Hf0.5Zr0.5O2:Sr (Pca2₁, 3.12% cation-site substitution, 1.56% of O sites vacant for charge balance), single-domain (001) epitaxial film at -2% in-plane biaxial strain, single Zr16Hf15SrO63 SQS, 1 ∥ long axis, 3 ∥ polarization defined relative to the fluorite phase
functional: GGA-PBEsol
remark: not checked against measurements
C44: 86 GPa
C55: 90 GPa
C66: 129 GPa

ZrO2:Y (Pca2₁, 6.25% cation-site substitution, 1.56% of O sites vacant for charge balance), single-domain (111) epitaxial film at -1% in-plane biaxial strain, single Zr30Y2O63 SQS, 1 ∥ long axis, 3 ∥ polarization defined relative to the fluorite phase
functional: LDA
remark: not checked against measurements
C44: 81 GPa
C55: 84 GPa
C66: 119 GPa

polar orthorhombic (Pca21) ZrO2 with La on 6.25% of the cation sites and Ta on 6.25% of the cation sites, (001) film at +2% biaxial strain, one quasi-random Zr28La2Ta2O64 cell, single domain, axis 1 the long one and 3 along the polarization as counted from fluorite
functional: r2SCAN+rVV10
remark: not checked against measurements
C44: 76 GPa
C55: 55 GPa
C66: 88 GPa

ZrO2:Ca (Pca2₁, 3.12% cation-site substitution, 1.56% of O sites vacant for charge balance), zero stress, single Zr31CaO63 SQS, single domain, axis 1 ∥ long axis, axis 3 ∥ P (fluorite reference)
functional: r²SCAN
remark: not checked against measurements
C44: 81 GPa
C55: 75 GPa
C66: 109 GPa

Hf0.5Zr0.5O2:Gd (Pca2₁, 6.25% cation-site substitution, 1.56% of O sites vacant for charge balance), single-domain (111) epitaxial film at +3% in-plane biaxial strain, single Hf15Zr15Gd2O63 SQS, 1 ∥ long axis, 3 ∥ polarization defined relative to the fluorite phase
functional: r2SCAN+rVV10
remark: not checked against measurements
C44: 73 GPa
C55: 32 GPa
C66: 74 GPa

ZrO2:(Y,V) in the polar Pca2₁ phase, on 9.38% and 9.38% of cation sites respectively, zero stress, single Zr26Y3V3O64 SQS, single domain, axis 1 ∥ long axis, axis 3 ∥ P (fluorite reference)
functional: HSE
remark: not checked against measurements; the polar phase is strongly distorted
C44: 53 GPa
C55: 13 GPa
C66: 58 GPa

polar orthorhombic (Pca21) HfO2 with Ni on 3.12% of the cation sites and compensating vacancies on 1.56% of the O sites, stress-free, one quasi-random Hf31NiO63 cell, single domain, axis 1 the long one and 3 along the polarization as counted from fluorite
functional: HSE
remark: not checked against measurements
C44: 92 GPa
C55: 83 GPa
C66: 123 GPa

polar orthorhombic (Pca21) ZrO2 with Si on 6.25% of the cation sites, (111) film at +1% biaxial strain, one quasi-random Zr30Si2O64 cell, single domain, axis 1 the long one and 3 along the polarization as counted from fluorite
functional: r2SCAN+rVV10
remark: not checked against measurements; the polar phase is strongly distorted
C44: 73 GPa
C55: 16 GPa
C66: 71 GPa

O-deficient orthorhombic Pca2_1 ZrO2 with uncompensated vacancies on 1.56% of the O sites, Zr32O63 cell, single-domain (001) film at -2% equibiaxial strain, index 1 for the long axis and 3 for the direction of polarization with respect to fluorite
functional: GGA-PBEsol
remark: not checked against measurements
C44: 84 GPa
C55: 95 GPa
C66: 139 GPa

Hf0.5Zr0.5O2:Sc (Pca2₁, 12.5% cation-site substitution, 3.12% of O sites vacant for charge balance), zero stress, single Hf14Zr14Sc4O62 SQS, single domain, axis 1 ∥ long axis, axis 3 ∥ P (fluorite reference)
functional: r²SCAN
remark: not checked against measurements
C44: 69 GPa
C55: 55 GPa
C66: 90 GPa

HfO2:La (Pca2₁, 6.25% cation-site substitution, 1.56% of O sites vacant for charge balance), single-domain (001) epitaxial film at +3% in-plane biaxial strain, single Hf30La2O63 SQS, 1 ∥ long axis, 3 ∥ polarization defined relative to the fluorite phase
functional: GGA-PBEsol
remark: not checked against measurements
C44: 74 GPa
C55: 24 GPa
C66: 74 GPa

ZrO2:Ti (Pca2₁, Ti on 6.25% of cation sites), single-domain (111) epitaxial film at -3% in-plane biaxial strain, single Zr30Ti2O64 SQS, 1 ∥ long axis, 3 ∥ polarization defined relative to the fluorite phase
functional: r²SCAN
remark: not checked against measurements
C44: 87 GPa
C55: 94 GPa
C66: 132 GPa